Calculated properties

Q: What does r2SCAN+rVV10 give for one Ar atom in amorphous-phase SiO2 (bottleneck geometry for a single cell: centre to nearest atom of the empty glass 2.03 Å, ring composition 8 Si and 8 O, shortest guest–glass separation Ar···O 2.62 Å) (remark: not checked against measurements; a learned potential made the glass)?
A: The gas permeation barrier, taken as the maximum insertion energy along the easiest path through the glass with respect to the free gas is 1.17 eV, the E_TS − E_min for diffusion (TS: highest point of the easiest path through the glass, min: lowest-energy site) is 1.46 eV and the change in the permeation barrier due to zero-point motion is 0.02 eV.